According to HSE06 hybrid DFT, interstitial O near the a-HfO2/a-SiO2 interface (1.8 Å into the amorphous HfO2 from interface 2, bonded to 4 Hf at charge +2, bonded to 2 Hf + 1 Si at charge -2) (remark: one site in one model; includes a wider rearrangement of the stack; the defect moves or rebonds away from this site; not converged with the cell's size; its depth differs with its charge; this method missed its lab check; includes rebonding) has a ΔQ (0/-2) of 31.5 amu^½ Å.

At the r2SCAN meta-GGA level, B interstitial at the 90° Shockley partial dislocation in cubic Si [Fd-3m] (Burgers vector 1/6⟨112⟩, line along ⟨110⟩, glide plane (111), core structure: glide set, with the double-period reconstruction, one defect per 15.4 Å of line) shows a dNN(B), bulk, q = +1 of 2.02 Å and a q_Löwdin(B), bulk, defect charge +1 of -0.68 e.

At the transition-state theory on rev-vdW-DF2//r²SCAN+rVV10 level, the reaction MoCl5 → MoCl4* + Cl* at a full inhibitor layer of thiophene (bound by thiophene → C4H3S* + ½ H2; 3.9 per nm²) on bare TiN(100) slab (1.78 nm² cell, gas at 10 Pa) (remark: not checked against measurements; no saddle was found; the products lie above the transition state; with estimated vibrations) shows a base-10 logarithm of the per-site forward rate in s⁻¹ at 400 °C, assuming no reverse reaction of 4.1.

At the transition-state theory on r²SCAN+rVV10 level, the reaction HfCp(OMe)3 → C8H13HfO3* + H* (by C-H scission; HfCp(OMe)3 = (cyclopentadienyl)trimethoxohafnium) at a full inhibitor layer of aniline (bound by aniline → C6H6N* + ½ H2; 2.0 per nm²), less one molecule per cell, on bare W(110) (1.48 nm² cell, gas at 10 Pa) (remark: not checked against measurements; with estimated vibrations) shows an Ea(from adsorbed state, 250 °C) in the Arrhenius rate law of 0.60 eV, a log10 of the frequency factor for reaction of the adsorbed molecule in s⁻¹ at 250 °C of 13.1, a log k (base 10, k in s⁻¹) for the surface reaction from the adsorbed state at 250 °C of 7.3, a log10 of the rate constant of the reverse reaction in s⁻¹ at 250 °C of 2.7 and a log10 of the fraction of impinging molecules that react at 250 °C of 0.0.

According to B3LYP-D4/C-PCM, intermediate 1 for Si-N cleavage of Si(NH2)2(OH)-NHSiH3 (Si3N4 cluster model) by HF in aqueous solution (3 further explicit waters, etchant at 1 mol/L, associative path; at this point: adduct) has a Si(central)–N(leaving) bond length of 1.735 Å.

According to GGA-PBEsol, wurtzite AlN with 4.17% B and 4.17% Y on the cation sublattice (stress-free, one quasi-random Al44B2Y2N48 cell) (remark: the same calculation in r2SCAN+rVV10 missed its lab check) has an ε∞ (E ⊥ c) of 4.76 and an optical dielectric constant along the c-axis of 4.95.

According to GGA-PBEsol, a coherent epitaxial Al film on Pd(100) (remark: the same calculation in r2SCAN+rVV10 missed its lab check on wetting) has an energy cost per film atom of growing monolayer 1 from strain-free bulk metal (negative when wetting is favoured) of -1.29 eV, a film growth energy per atom for monolayer 2, referenced to the relaxed bulk metal of -0.22 eV, a film growth energy per atom for monolayer 3, referenced to the relaxed bulk metal of -0.01 eV, an energy per unit area to cover the bare substrate with one monolayer taken from the bulk metal of -2.74 J m-2, an adsorption energy per atom of the first monolayer, free-atom reference (positive = exothermic) of 5.09 eV and an overlayer-to-subsurface energy difference per atom, E_sub − E_surf, for the first ML capped by one substrate layer of -1.21 eV.

At the LAK on r²SCAN geometries level, an In atom (bonded to 5 O at 2.06 to 2.38 Å) in amorphous 3:1:1 indium-gallium-zinc oxide (defect-free, quenched sample 4) (remark: such values missed their lab check, which had only other elements; a learned potential made the glass) shows a C_Q(¹¹⁵In) of 156 MHz.